Simulation summary

[HSE06] c-boron nitride, nitrogen antisite on the boron site (N_B), charge -1, spin 1/2, about Cs symmetry, nucleus: B with 4 N at 1.54 to 1.56 Å, 4.23 Å from the atom with the most spin, mean of 2 alike: ¹¹B quadrupolar coupling constant C_Q = 0.16 MHz, Voronoi spin population of the atom = 0.004 electrons, N_s↑ − N_s↓ in the atom's PAW sphere = 0.001 electrons, net p-electron spin within the atom's projector augmented-wave sphere = 0.001 electrons